Relaxed structures from a DFT study of interstitial Ta in BiSbTe3 (P2/m)

They can include metastable forms and reference structures, such as a clean host or a free molecule. Learned potentials proposed many of the starting structures, and made any amorphous part.

A periodic cell (Bi10Sb10TaTe30, charge +3), relaxed in HSE06:
51
Lattice="-7.5259 8.6777 0.0044 5.0161 4.3389 10.3884 2.5098 8.6777 -10.3928" pbc="T T T"
Te 2.507 8.7 -10.353
Sb 1.221 10.836 -8.318
Bi -2.471 13.095 -8.278
Te 0.059 8.647 -6.728
Te 0.102 12.977 -6.671
Te 3.677 10.838 -6.642
Te -3.845 15.162 -6.621
Te -1.143 6.54 -3.763
Te -1.231 10.786 -3.754
Te 2.444 8.66 -3.68
Te 2.412 12.924 -3.685
Te -1.287 15.019 -3.741
Te -5.167 13.079 -3.612
Bi -2.476 8.62 -2.063
Bi -2.537 12.887 -2.067
Bi -2.462 17.229 -2.053
Sb 1.298 10.781 -2.006
Bi 5.019 13.089 -2.024
Sb 1.173 14.994 -2.046
Sb 1.278 6.569 -1.932
Sb -6.368 10.982 -1.892
Te 0.085 13.135 -0.146
Te 3.791 15.146 -0.053
Te -0.021 4.3 -0.047
Te -3.789 6.498 0.034
Te 3.769 6.533 -0.003
Te 3.765 10.82 -0.041
Te 0 17.287 0.041
Te -0.093 8.702 0.076
Te -3.769 10.789 0.093
Bi 2.554 8.587 1.914
Sb -1.248 11.105 1.943
Bi 2.557 13.142 1.885
Bi 2.394 4.243 1.972
Bi -5.082 8.678 2.041
Sb 6.277 10.88 1.987
Sb -1.064 15.381 1.951
Sb -1.18 6.586 2.073
Te 5.123 8.664 3.614
Te 1.226 6.469 3.707
Te 1.248 15.197 3.736
Te 1.341 10.894 3.823
Te -2.439 13.052 3.755
Te -2.525 8.414 3.925
Ta -1.225 10.771 4.742
Te -3.552 10.809 6.614
Te 3.796 6.584 6.684
Te -0.186 8.915 6.668
Te -0.207 12.866 6.688
Bi 2.479 8.801 8.216
Sb -1.24 10.929 8.576

A periodic cell (Bi10Sb10TaTe30, charge +2, net moment 1 μB), relaxed in HSE06:
51
Lattice="-7.5259 8.6777 0.0044 5.0161 4.3389 10.3884 2.5098 8.6777 -10.3928" pbc="T T T"
Te 2.519 8.697 -10.355
Sb 1.219 10.823 -8.355
Bi -2.491 13.079 -8.298
Te 0.072 8.649 -6.735
Te 0.093 12.971 -6.695
Te 3.678 10.835 -6.646
Te -3.849 15.151 -6.634
Te -1.14 6.553 -3.756
Te 2.449 8.672 -3.682
Te -1.232 10.803 -3.743
Te 2.428 12.935 -3.687
Te -1.28 15.012 -3.73
Te -5.149 13.075 -3.618
Bi -2.492 8.623 -2.075
Sb 1.292 10.784 -2.007
Bi -2.543 12.905 -2.035
Bi 5.036 13.091 -2.012
Sb 1.194 14.998 -2.047
Bi -2.464 17.227 -2.044
Sb 1.278 6.571 -1.938
Sb -6.355 10.976 -1.895
Te 0.103 13.152 -0.152
Te -0.006 4.301 -0.061
Te 3.803 15.154 -0.07
Te -3.786 6.501 0.025
Te 3.767 6.526 -0.008
Te 3.764 10.825 -0.041
Te 0 17.305 0.034
Te -0.094 8.714 0.066
Te -3.741 10.793 0.125
Bi 2.527 13.122 1.947
Bi 2.415 4.26 1.999
Bi 2.512 8.618 1.961
Sb 6.276 10.863 1.965
Sb -1.221 11.129 1.972
Sb -1.108 15.353 1.95
Sb -1.222 6.568 2.058
Bi -5.055 8.679 2.057
Te 5.113 8.667 3.618
Te 1.197 6.477 3.714
Te 1.223 15.198 3.746
Te 1.36 10.881 3.788
Te -2.456 13.109 3.755
Te -2.528 8.379 3.941
Ta -1.275 10.74 4.747
Te -0.155 8.922 6.647
Te -3.563 10.8 6.604
Te 3.822 6.58 6.682
Te -0.211 12.861 6.675
Bi 2.504 8.783 8.239
Sb -1.242 10.896 8.545

A periodic cell (Bi10Sb10TaTe30, charge +1, net moment 2 μB), relaxed in HSE06:
51
Lattice="-7.5259 8.6777 0.0044 5.0161 4.3389 10.3884 2.5098 8.6777 -10.3928" pbc="T T T"
Te 2.508 8.688 -10.376
Sb 1.229 10.809 -8.403
Bi -2.494 13.062 -8.319
Te 0.086 8.647 -6.758
Te 3.671 10.84 -6.661
Te 0.095 12.955 -6.714
Te -3.844 15.14 -6.64
Te -1.115 6.561 -3.729
Te 2.444 8.666 -3.675
Te -1.239 10.805 -3.73
Te 2.425 12.926 -3.692
Te -1.296 15.01 -3.739
Te -5.158 13.093 -3.603
Bi -2.513 8.621 -2.073
Sb 1.197 14.977 -2.054
Sb 1.278 10.783 -2.005
Bi -2.552 12.926 -2.013
Bi 5.06 13.085 -2.007
Bi -2.452 17.228 -2.048
Sb 1.263 6.585 -1.924
Sb -6.356 10.985 -1.887
Te -0.025 4.303 -0.076
Te 0.098 13.142 -0.148
Te 3.779 15.161 -0.101
Te -3.797 6.502 0.023
Te 3.765 10.827 -0.045
Te -3.733 15.203 -0.001
Te 0.005 17.301 0.02
Te -0.098 8.736 0.082
Te -3.745 10.8 0.146
Sb 6.29 10.857 1.949
Bi 2.436 4.289 2.019
Bi 2.496 8.663 1.972
Sb -1.239 11.142 1.998
Bi 2.52 13.075 1.962
Sb -1.14 15.337 1.96
Sb -1.233 6.563 2.085
Bi -5.012 8.672 2.09
Te 5.114 8.671 3.619
Te 1.189 6.507 3.731
Te 1.218 15.183 3.739
Te 1.46 10.872 3.845
Te -2.504 13.13 3.767
Te -2.536 8.386 3.936
Ta -1.229 10.751 4.729
Te -0.154 8.907 6.614
Te -3.586 10.801 6.584
Te 3.83 6.579 6.681
Te -0.198 12.875 6.654
Bi 2.503 8.765 8.267
Sb -1.255 10.875 8.494

A periodic cell (Bi10Sb10TaTe30, net moment 1 μB), relaxed in HSE06:
51
Lattice="-7.5259 8.6777 0.0044 5.0161 4.3389 10.3884 2.5098 8.6777 -10.3928" pbc="T T T"
Sb 1.211 10.791 -8.438
Bi -2.509 13.032 -8.332
Te 0.109 8.643 -6.769
Te 3.654 10.825 -6.689
Te 0.092 12.948 -6.749
Te -3.837 15.133 -6.657
Te -1.318 15.014 -3.758
Te -1.069 6.569 -3.679
Te 2.439 8.663 -3.655
Te -1.249 10.817 -3.726
Te 2.42 12.905 -3.699
Te -5.166 13.117 -3.562
Bi -2.516 8.622 -2.072
Sb 1.211 14.951 -2.079
Sb 1.268 10.79 -2.001
Bi -2.544 12.944 -1.991
Bi 5.097 13.085 -2.013
Bi -2.445 17.221 -2.038
Sb 1.247 6.619 -1.878
Sb -6.302 11.01 -1.822
Te 0.108 13.147 -0.158
Te -0.067 4.314 -0.09
Te 3.758 15.153 -0.134
Te -3.799 6.492 0.018
Te 3.762 10.825 -0.048
Te 7.508 13.016 -0.003
Te -3.69 15.203 0.021
Te 0.006 17.298 0.019
Te -0.114 8.768 0.103
Te -3.803 10.822 0.127
Sb 6.311 10.846 1.92
Bi 2.384 4.292 2.015
Bi 2.484 8.682 1.977
Sb -1.272 11.237 2.024
Bi 2.521 13.008 2.023
Sb -1.157 15.328 1.977
Sb -1.249 6.589 2.059
Bi -4.979 8.667 2.084
Te 5.114 8.671 3.608
Te 1.159 6.524 3.728
Te -2.582 13.146 3.756
Te 1.225 15.161 3.766
Te 1.581 10.821 3.944
Te -2.52 8.397 3.957
Ta -1.166 10.778 4.674
Te -0.165 8.921 6.564
Te -3.589 10.798 6.566
Te -0.176 12.862 6.631
Te 3.843 6.574 6.683
Bi 2.508 8.706 8.266
Sb -1.259 10.861 8.46

A periodic cell (Bi10Sb10TaTe30, charge -1), relaxed in HSE06:
51
Lattice="-7.5259 8.6777 0.0044 5.0161 4.3389 10.3884 2.5098 8.6777 -10.3928" pbc="T T T"
Sb 1.228 10.847 -8.407
Bi -2.51 13.084 -8.408
Te 0.093 8.665 -6.772
Te 0.05 12.95 -6.759
Te 3.657 10.949 -6.594
Te -3.895 15.115 -6.644
Te -1.122 6.515 -3.814
Te -1.277 10.879 -3.809
Te 2.406 8.706 -3.664
Te 2.247 12.972 -3.704
Te -1.327 15.083 -3.685
Te -5.141 13.034 -3.642
Bi -2.548 8.642 -2.278
Bi 5.065 12.987 -2.054
Sb 1.221 6.463 -2.005
Sb -6.326 10.832 -1.968
Sb 1.213 10.863 -2.026
Bi -2.543 12.947 -1.989
Sb 1.214 15.083 -2.033
Bi -2.52 17.321 -2.011
Te 0.166 4.13 -0.16
Te 7.36 12.973 -0.191
Te 0.095 13.2 -0.162
Te 3.693 10.862 -0.072
Te 3.755 15.238 -0.076
Te 3.759 6.513 -0.004
Te 0.001 17.377 -0.029
Te -3.694 6.646 0.059
Te -0.132 8.674 0.058
Te -3.698 10.695 0.1
Ta -2.458 8.675 1.844
Sb -1.046 6.272 1.912
Sb 6.27 10.818 1.915
Bi 2.441 8.714 1.987
Sb -1.085 11.113 2.006
Bi 2.523 13.062 1.972
Sb -1.227 15.286 1.973
Bi 2.573 4.323 2.068
Bi -5.344 8.709 2.063
Te 5.087 8.696 3.618
Te 1.279 6.515 3.721
Te 1.303 10.895 3.734
Te -2.408 13.062 3.735
Te 1.216 15.203 3.688
Te -2.42 8.539 4.339
Te -0.039 12.922 6.495
Te 0.134 8.793 6.614
Te -3.693 10.846 6.625
Te 3.837 6.547 6.681
Sb -1.178 10.844 8.197
Bi 2.531 8.698 8.363

A periodic cell (Bi10Sb10TaTe30, charge +3, net moment 2 μB), relaxed in HSE06:
51
Lattice="-7.5259 8.6777 0.0044 5.0161 4.3389 10.3884 2.5098 8.6777 -10.3928" pbc="T T T"
Sb 1.236 10.835 -8.366
Bi -2.478 13.095 -8.311
Te 0.1 8.665 -6.719
Te 3.697 10.841 -6.651
Te 0.122 12.99 -6.696
Te -3.826 15.181 -6.645
Te -1.132 6.53 -3.767
Te -1.207 10.806 -3.751
Te -1.235 15.062 -3.758
Te 2.471 8.685 -3.691
Te 2.424 12.98 -3.68
Te -5.125 13.08 -3.641
Bi -2.472 8.609 -2.106
Sb 1.17 15.044 -2.055
Sb 1.328 6.54 -1.99
Sb 1.304 10.789 -2.014
Bi -2.512 12.923 -2.05
Bi 5.019 13.089 -2.015
Bi -2.453 17.25 -2.035
Sb -6.376 10.941 -1.942
Te 0.031 4.302 -0.06
Te 0.068 13.091 -0.063
Te 3.812 15.148 -0.05
Te 0.02 0.04 0.02
Te -3.753 6.515 0.019
Te 3.783 10.835 -0.039
Te -3.733 15.207 -0.021
Te 0.005 17.304 0.049
Te -0.057 8.727 0.07
Te -3.687 10.814 0.097
Sb -1.194 10.969 1.79
Bi 2.479 4.257 2.019
Bi 2.54 8.608 1.974
Bi -5.097 8.693 2.033
Sb 6.266 10.862 1.977
Bi 2.558 13.131 1.984
Sb -1.095 15.334 1.964
Sb -1.177 6.501 2.052
Te 5.14 8.686 3.628
Te 1.235 6.465 3.718
Te -2.422 13.076 3.749
Te 1.251 15.226 3.749
Te -2.488 8.464 3.835
Te 1.372 10.859 3.788
Ta -1.245 10.754 4.763
Te -3.528 10.811 6.621
Te 3.834 6.583 6.682
Te -0.138 8.887 6.691
Te -0.191 12.84 6.692
Bi 2.544 8.785 8.305
Sb -1.235 10.882 8.581

A periodic cell (Bi10Sb10TaTe30, charge +2, net moment 3 μB), relaxed in HSE06:
51
Lattice="-7.5259 8.6777 0.0044 5.0161 4.3389 10.3884 2.5098 8.6777 -10.3928" pbc="T T T"
Sb 1.228 10.824 -8.4
Bi -2.498 13.077 -8.331
Te 0.094 8.667 -6.735
Te 3.674 10.842 -6.661
Te 0.102 12.972 -6.71
Te -3.835 15.167 -6.643
Te -1.271 15.058 -3.757
Te -1.134 6.536 -3.748
Te 2.448 8.685 -3.678
Te -1.232 10.808 -3.735
Te 2.406 12.982 -3.677
Te -5.155 13.093 -3.62
Bi -2.505 8.604 -2.102
Sb 1.285 6.556 -1.971
Sb 1.279 10.794 -2.005
Bi -2.539 12.936 -2.027
Bi 5.024 13.083 -2.009
Sb 1.151 15.037 -2.047
Bi -2.464 17.252 -2.031
Sb -6.405 10.955 -1.929
Te -0.003 4.303 -0.08
Te 3.772 15.161 -0.079
Te -0.005 0.027 0.008
Te -3.779 6.512 0.019
Te 3.765 10.84 -0.037
Te 0.039 13.082 -0.047
Te -3.737 15.203 -0.016
Te -0.009 17.303 0.035
Te -0.076 8.74 0.082
Te -3.7 10.816 0.128
Sb -1.227 10.986 1.838
Bi 2.468 4.281 2.036
Bi 2.511 8.639 1.979
Sb 6.267 10.864 1.975
Bi 2.526 13.091 1.994
Sb -1.138 15.325 1.984
Sb -1.209 6.513 2.079
Bi -5.06 8.684 2.068
Te 5.121 8.689 3.638
Te 1.208 6.495 3.734
Te -2.479 13.093 3.743
Te 1.228 15.212 3.748
Te 1.436 10.855 3.829
Te -2.519 8.444 3.854
Ta -1.225 10.766 4.752
Te -3.571 10.812 6.609
Te 3.82 6.578 6.677
Te -0.167 8.865 6.668
Te -0.197 12.845 6.672
Bi 2.507 8.766 8.315
Sb -1.271 10.87 8.544

A periodic cell (Bi10Sb10TaTe30, charge +2, net moment 1 μB), relaxed in HSE06 with forces of up to 0.11 eV/Å left:
51
Lattice="-7.5259 8.6777 0.0044 5.0161 4.3389 10.3884 2.5098 8.6777 -10.3928" pbc="T T T"
Sb 1.23 10.813 -8.374
Bi -2.503 13.088 -8.297
Te 0.079 8.651 -6.744
Te 0.09 12.96 -6.7
Te 3.69 10.83 -6.646
Te -3.864 15.151 -6.635
Te -1.135 6.562 -3.751
Te 2.454 8.677 -3.685
Te -1.242 10.81 -3.734
Te 2.424 12.926 -3.684
Te -1.28 15.013 -3.729
Te -5.162 13.103 -3.606
Bi -2.509 8.619 -2.089
Sb 1.199 15.012 -2.068
Sb 1.289 6.576 -1.953
Sb 1.28 10.774 -2.002
Bi -2.557 12.91 -2.011
Bi 5.026 13.082 -1.998
Bi -2.453 17.238 -2.038
Sb -6.387 10.976 -1.883
Te 0.112 13.159 -0.161
Te 0.005 4.297 -0.07
Te 3.816 15.15 -0.077
Te 0.019 0.025 0.025
Te -3.796 6.502 0.023
Te 3.772 6.529 -0.015
Te 3.758 10.826 -0.043
Te 0.003 17.308 0.032
Te -0.124 8.748 0.114
Te -3.706 10.788 0.183
Sb -1.204 11.109 1.939
Sb -1.116 15.348 1.944
Bi 2.453 4.261 2.016
Bi 2.483 8.619 1.966
Sb 6.266 10.851 1.957
Bi 2.53 13.114 1.965
Sb -1.23 6.564 2.078
Bi -5.062 8.675 2.057
Te 5.112 8.674 3.606
Te 1.193 6.485 3.725
Te 1.214 15.196 3.742
Te 1.377 10.874 3.787
Te -2.461 13.115 3.78
Te -2.532 8.367 3.946
Ta -1.273 10.732 4.72
Te -0.13 8.92 6.625
Te -3.569 10.787 6.58
Te 3.83 6.583 6.698
Te -0.197 12.858 6.651
Bi 2.503 8.798 8.27
Sb -1.239 10.881 8.5

A periodic cell (Bi10Sb10TaTe30, charge +5), relaxed in DD-RSH-CAM:
51
Lattice="-7.5259 8.6777 0.0044 5.0161 4.3389 10.3884 2.5098 8.6777 -10.3928" pbc="T T T"
Sb 1.186 10.812 -8.334
Bi -2.472 13.134 -8.249
Te 0.062 8.647 -6.662
Te 0.162 13.003 -6.67
Te 3.655 10.821 -6.589
Te -3.821 15.232 -6.593
Te -1.141 6.522 -3.788
Te -1.184 10.815 -3.799
Te -1.247 15.15 -3.828
Te 2.484 8.69 -3.709
Te -5.11 13.044 -3.735
Te 2.411 13.036 -3.709
Sb 1.34 6.501 -2.071
Bi -2.397 8.642 -2.053
Sb -6.332 10.801 -2.137
Bi -2.504 12.914 -2.106
Sb 1.129 15.123 -2.128
Sb 1.309 10.823 -2.046
Bi 4.948 13.144 -1.977
Bi -2.5 17.225 -1.963
Te 0.055 13.093 -0.072
Te -0.006 0.07 0.027
Te 0.031 4.299 0.011
Te -3.701 6.533 0.033
Te 0.022 8.668 -0.008
Te -3.724 10.841 -0.021
Te 3.782 10.852 -0.011
Te -3.731 15.19 0.013
Te 3.771 15.172 0.003
Te 0.009 17.309 0.089
Sb -1.149 10.869 1.581
Sb -1.058 6.314 1.923
Bi 2.585 8.57 1.991
Bi -5.183 8.723 2.033
Sb 6.234 10.88 1.996
Bi 2.537 13.141 2.005
Sb -1.059 15.366 1.988
Bi 2.498 4.192 2.101
Te 1.276 6.425 3.733
Te -2.421 8.578 3.687
Te 5.152 8.693 3.675
Te 1.175 10.847 3.76
Te -2.391 12.991 3.787
Te 1.284 15.259 3.802
Ta -1.417 10.717 4.88
Te 3.795 6.561 6.616
Te -3.524 10.84 6.73
Te -0.123 12.866 6.727
Te -0.147 8.926 6.754
Bi 2.598 8.794 8.362
Sb -1.198 10.93 8.688

A periodic cell (Bi10Sb10TaTe30, charge +4, net moment 1 μB), relaxed in DD-RSH-CAM:
51
Lattice="-7.5259 8.6777 0.0044 5.0161 4.3389 10.3884 2.5098 8.6777 -10.3928" pbc="T T T"
Te 2.493 8.752 -10.319
Sb 1.193 10.857 -8.333
Bi -2.468 13.128 -8.276
Te 0.062 8.667 -6.676
Te 0.139 13.05 -6.655
Te 3.671 10.846 -6.593
Te -3.81 15.219 -6.592
Te -1.129 6.505 -3.811
Te -1.169 10.811 -3.813
Te -5.111 12.98 -3.76
Te -1.238 15.124 -3.81
Te 2.482 8.677 -3.732
Te 2.424 13.022 -3.695
Sb 1.349 6.491 -2.069
Bi -2.351 8.628 -2.066
Bi -2.511 12.903 -2.126
Sb 1.319 10.803 -2.035
Sb -6.376 10.907 -2.046
Bi 4.977 13.127 -1.996
Sb 1.112 15.032 -2.019
Bi -2.502 17.217 -2.003
Te 0.057 8.605 -0.096
Te 0.05 13.059 -0.1
Te 0.022 4.331 -0.002
Te -3.715 6.543 0.032
Te -3.763 10.814 -0.039
Te 3.782 10.845 -0.011
Te -3.746 15.171 -0.006
Te 3.781 15.192 -0.007
Te -0.008 17.309 0.081
Sb -1.211 10.784 1.665
Bi 2.475 4.214 2.043
Sb -1.092 6.415 1.986
Bi 2.584 8.568 1.984
Sb 6.242 10.894 2.005
Bi 2.53 13.145 1.989
Sb -1.07 15.357 1.99
Bi -5.144 8.729 2.06
Te -2.328 8.763 3.594
Te -2.317 12.846 3.587
Te 5.141 8.677 3.673
Te 1.148 10.847 3.671
Te 1.277 6.434 3.751
Te 1.277 15.248 3.788
Ta -1.264 10.826 5.161
Te 3.779 6.574 6.614
Te -3.612 10.835 6.722
Te -0.15 8.865 6.801
Te -0.149 12.906 6.782
Bi 2.58 8.798 8.341
Sb -1.252 10.925 8.71

A periodic cell (Bi10Sb10TaTe30, charge +3), relaxed in DD-RSH-CAM:
51
Lattice="-7.5259 8.6777 0.0044 5.0161 4.3389 10.3884 2.5098 8.6777 -10.3928" pbc="T T T"
Te 2.501 8.705 -10.348
Sb 1.222 10.837 -8.315
Bi -2.474 13.087 -8.264
Te 0.064 8.642 -6.707
Te 3.683 10.838 -6.616
Te 0.107 12.981 -6.645
Te -3.839 15.163 -6.592
Te -1.145 6.539 -3.788
Te -1.235 10.787 -3.783
Te -1.289 15.028 -3.776
Te 2.441 8.663 -3.699
Te 2.41 12.934 -3.706
Te -5.171 13.075 -3.639
Bi -2.485 8.623 -2.072
Bi -2.539 12.894 -2.079
Bi -2.462 17.234 -2.064
Sb 1.293 10.786 -2.011
Bi 5.022 13.085 -2.04
Sb 1.175 15.008 -2.049
Sb 1.275 6.567 -1.936
Sb -6.363 10.971 -1.903
Te 0.074 13.118 -0.133
Te 3.786 15.157 -0.055
Te -0.03 4.305 -0.047
Te -3.789 6.494 0.037
Te 3.766 10.819 -0.04
Te -3.751 15.204 0.002
Te 0.006 17.293 0.042
Te -0.086 8.702 0.072
Te -3.782 10.791 0.075
Bi 2.549 8.595 1.934
Sb -1.257 11.086 1.932
Bi 2.558 13.132 1.903
Bi 2.401 4.25 1.986
Sb 6.278 10.874 1.987
Sb -1.072 15.36 1.957
Sb -1.179 6.573 2.072
Bi -5.075 8.676 2.055
Te 5.127 8.655 3.634
Te 1.229 6.47 3.742
Te -2.446 13.068 3.758
Te 1.246 15.186 3.77
Te -2.514 8.427 3.929
Te 1.375 10.895 3.852
Ta -1.209 10.786 4.739
Te 3.789 6.578 6.645
Te -3.562 10.815 6.593
Te -0.193 8.909 6.663
Te -0.205 12.884 6.676
Bi 2.484 8.789 8.214
Sb -1.25 10.929 8.584

A periodic cell (Bi10Sb10TaTe30, charge +2, net moment 1 μB), relaxed in DD-RSH-CAM:
51
Lattice="-7.5259 8.6777 0.0044 5.0161 4.3389 10.3884 2.5098 8.6777 -10.3928" pbc="T T T"
Te 2.515 8.702 -10.353
Sb 1.22 10.824 -8.35
Bi -2.493 13.071 -8.283
Te 0.076 8.643 -6.713
Te 0.099 12.975 -6.668
Te 3.684 10.832 -6.619
Te -3.843 15.155 -6.605
Te -1.142 6.553 -3.781
Te -1.237 10.805 -3.773
Te -1.281 15.022 -3.766
Te 2.447 8.677 -3.702
Te 2.426 12.947 -3.71
Te -5.151 13.072 -3.645
Bi -2.499 8.626 -2.083
Sb 1.195 15.012 -2.051
Bi -2.464 17.231 -2.057
Sb 1.288 10.791 -2.012
Bi -2.544 12.911 -2.05
Bi 5.038 13.087 -2.029
Sb 1.276 6.57 -1.943
Sb -6.349 10.965 -1.908
Te -0.014 4.304 -0.061
Te 0.093 13.138 -0.141
Te 3.798 15.162 -0.07
Te -3.784 6.499 0.03
Te 3.765 10.824 -0.04
Te -3.755 15.197 -0.003
Te 0.006 17.309 0.035
Te -0.089 8.715 0.062
Te -3.751 10.798 0.109
Bi 2.417 4.265 2.008
Bi 2.514 8.62 1.974
Sb 6.278 10.859 1.968
Sb -1.227 11.114 1.961
Bi 2.53 13.117 1.961
Sb -1.114 15.334 1.956
Sb -1.218 6.556 2.057
Bi -5.05 8.677 2.068
Te 5.117 8.66 3.638
Te 1.201 6.478 3.746
Te 1.383 10.88 3.821
Te -2.464 13.122 3.764
Te 1.223 15.189 3.779
Te -2.521 8.392 3.947
Ta -1.262 10.752 4.743
Te 3.814 6.575 6.646
Te -0.161 8.915 6.643
Te -3.573 10.804 6.582
Te -0.213 12.875 6.668
Bi 2.509 8.774 8.236
Sb -1.251 10.894 8.556

A periodic cell (Bi10Sb10TaTe30, charge +1, net moment 2 μB), relaxed in DD-RSH-CAM:
51
Lattice="-7.5259 8.6777 0.0044 5.0161 4.3389 10.3884 2.5098 8.6777 -10.3928" pbc="T T T"
Te 2.508 8.69 -10.371
Sb 1.23 10.81 -8.399
Bi -2.495 13.057 -8.304
Te 0.089 8.643 -6.738
Te 0.1 12.958 -6.69
Te 3.675 10.839 -6.635
Te -3.838 15.145 -6.61
Te -1.116 6.56 -3.753
Te -1.243 10.807 -3.76
Te -1.295 15.02 -3.776
Te 2.441 8.668 -3.694
Te 2.424 12.938 -3.715
Te -5.161 13.091 -3.629
Bi -2.516 8.624 -2.079
Sb 1.196 14.991 -2.058
Bi -2.454 17.232 -2.061
Sb 1.276 10.79 -2.01
Bi -2.553 12.929 -2.028
Bi 5.058 13.081 -2.024
Sb 1.261 6.585 -1.927
Sb -6.348 10.974 -1.899
Te -0.028 4.308 -0.071
Te 0.087 13.128 -0.136
Te 3.776 15.166 -0.099
Te -3.795 6.5 0.028
Te 3.766 10.826 -0.043
Te -3.732 15.199 0.001
Te 0.011 17.303 0.02
Te -0.092 8.736 0.077
Te -3.757 10.805 0.129
Bi 2.435 4.291 2.026
Bi 2.5 8.659 1.982
Sb 6.291 10.852 1.953
Sb -1.241 11.124 1.989
Bi 2.525 13.076 1.97
Sb -1.142 15.322 1.962
Sb -1.228 6.554 2.08
Bi -5.013 8.672 2.098
Te 5.117 8.663 3.638
Te 1.193 6.505 3.759
Te -2.503 13.139 3.777
Te 1.219 15.177 3.77
Te -2.528 8.396 3.947
Te 1.47 10.873 3.87
Ta -1.219 10.761 4.733
Te 3.82 6.576 6.648
Te -0.157 8.9 6.615
Te -3.596 10.803 6.562
Te -0.2 12.887 6.648
Bi 2.507 8.76 8.263
Sb -1.264 10.874 8.508

A periodic cell (Bi10Sb10TaTe30, net moment 1 μB), relaxed in DD-RSH-CAM:
51
Lattice="-7.5259 8.6777 0.0044 5.0161 4.3389 10.3884 2.5098 8.6777 -10.3928" pbc="T T T"
Te 2.501 8.682 -10.383
Sb 1.213 10.795 -8.436
Bi -2.512 13.028 -8.314
Te 0.108 8.637 -6.746
Te 3.658 10.829 -6.651
Te 0.101 12.956 -6.723
Te -3.829 15.139 -6.62
Te -1.252 10.82 -3.756
Te -1.31 15.022 -3.795
Te -1.085 6.574 -3.72
Te 2.433 8.669 -3.682
Te 2.421 12.929 -3.726
Te -5.172 13.119 -3.591
Bi -2.531 8.623 -2.082
Sb 1.208 14.979 -2.083
Bi -2.452 17.227 -2.063
Sb 1.272 10.8 -2.008
Bi -2.546 12.946 -2.013
Bi 5.086 13.076 -2.041
Sb 1.242 6.613 -1.889
Sb -6.301 10.989 -1.856
Te -0.065 4.322 -0.08
Te 0.101 13.144 -0.144
Te 3.765 15.165 -0.125
Te -3.793 6.49 0.022
Te 3.767 10.826 -0.048
Te -3.7 15.2 0.022
Te 0.008 17.297 0.016
Te -0.11 8.778 0.098
Te -3.79 10.824 0.116
Sb 6.305 10.839 1.933
Bi 2.396 4.293 2.023
Sb -1.248 6.562 2.043
Bi 2.493 8.668 1.983
Sb -1.251 11.2 2.01
Bi 2.529 13.025 2.017
Sb -1.171 15.295 2
Bi -4.975 8.672 2.109
Te 5.111 8.663 3.638
Te 1.163 6.517 3.745
Te -2.573 13.145 3.804
Te 1.227 15.155 3.797
Te -2.504 8.402 3.988
Te 1.568 10.827 3.951
Ta -1.169 10.783 4.676
Te 3.839 6.566 6.642
Te -0.176 8.918 6.564
Te -3.582 10.801 6.552
Te -0.199 12.879 6.633
Bi 2.5 8.708 8.244
Sb -1.262 10.855 8.495

A periodic cell (Bi10Sb10TaTe30, charge -1), relaxed in DD-RSH-CAM with forces of up to 0.15 eV/Å left:
51
Lattice="-7.5259 8.6777 0.0044 5.0161 4.3389 10.3884 2.5098 8.6777 -10.3928" pbc="T T T"
Sb 1.237 10.841 -8.415
Bi -2.511 13.091 -8.398
Te 0.089 8.656 -6.767
Te 0.053 12.942 -6.744
Te 3.659 10.952 -6.557
Te -3.885 15.112 -6.61
Te -1.137 6.511 -3.842
Te -1.274 10.883 -3.841
Te 2.404 8.71 -3.674
Te -5.142 13.028 -3.666
Te 2.272 12.986 -3.708
Te -1.32 15.094 -3.712
Bi -2.543 8.648 -2.28
Bi 5.054 12.991 -2.063
Sb 1.216 6.47 -2.003
Sb -6.306 10.807 -1.982
Sb 1.204 10.862 -2.019
Bi -2.544 12.942 -2.004
Sb 1.223 15.118 -2.036
Bi -2.523 17.327 -2.028
Te 0.147 4.14 -0.153
Te 7.378 12.968 -0.177
Te 3.694 10.861 -0.064
Te 0.09 13.182 -0.148
Te 3.761 15.239 -0.064
Te 3.759 6.506 -0.01
Te -3.702 6.631 0.037
Te -0.12 8.676 0.035
Te 0.003 17.378 -0.038
Te -3.709 10.713 0.086
Ta -2.465 8.67 1.803
Sb -1.042 6.273 1.93
Sb 6.273 10.821 1.918
Bi 2.444 8.717 2.003
Sb -1.091 11.099 2.017
Bi 2.524 13.062 1.982
Sb -1.223 15.277 1.976
Bi 2.569 4.323 2.076
Bi -5.352 8.711 2.088
Te 5.083 8.695 3.638
Te 1.225 15.195 3.711
Te 1.291 6.518 3.756
Te 1.294 10.905 3.781
Te -2.404 13.064 3.757
Te -2.42 8.546 4.315
Te -0.045 12.929 6.477
Te 0.128 8.786 6.603
Te -3.712 10.843 6.592
Te 3.837 6.539 6.658
Sb -1.196 10.843 8.212
Bi 2.54 8.697 8.358

A periodic cell (Bi10Sb10TaTe30, charge +3, net moment 2 μB), relaxed in DD-RSH-CAM:
51
Lattice="-7.5259 8.6777 0.0044 5.0161 4.3389 10.3884 2.5098 8.6777 -10.3928" pbc="T T T"
Sb 1.236 10.834 -8.36
Bi -2.478 13.087 -8.297
Te 0.104 8.66 -6.697
Te 0.127 12.99 -6.669
Te 3.703 10.839 -6.624
Te -3.821 15.182 -6.616
Te -1.134 6.533 -3.793
Te -1.212 10.807 -3.781
Te -1.24 15.069 -3.79
Te 2.47 8.69 -3.711
Te 2.423 12.988 -3.703
Te -5.127 13.074 -3.667
Bi -2.477 8.613 -2.112
Bi -2.514 12.925 -2.063
Sb 1.174 15.056 -2.06
Sb 1.326 6.54 -1.995
Sb 1.301 10.795 -2.019
Sb -6.368 10.932 -1.956
Bi 5.024 13.086 -2.032
Bi -2.453 17.253 -2.046
Te 0.025 4.305 -0.06
Te 0.067 13.087 -0.064
Te 3.808 15.157 -0.051
Te 0.014 0.043 0.022
Te -3.751 6.514 0.023
Te 3.782 10.834 -0.038
Te -3.731 15.2 -0.02
Te -0.051 8.718 0.067
Te -3.698 10.817 0.086
Te 0.01 17.31 0.05
Sb -1.197 10.963 1.796
Bi 2.479 4.263 2.03
Bi 2.541 8.609 1.987
Bi -5.088 8.691 2.045
Sb 6.269 10.858 1.979
Bi 2.559 13.125 1.996
Sb -1.101 15.315 1.97
Sb -1.175 6.49 2.05
Te 5.143 8.676 3.648
Te 1.237 6.466 3.75
Te -2.487 8.464 3.844
Te 1.393 10.859 3.82
Te -2.43 13.095 3.77
Te 1.252 15.218 3.78
Ta -1.24 10.762 4.754
Te 3.827 6.579 6.646
Te -3.539 10.814 6.6
Te -0.143 8.887 6.682
Te -0.191 12.856 6.682
Bi 2.546 8.776 8.296
Sb -1.243 10.882 8.59
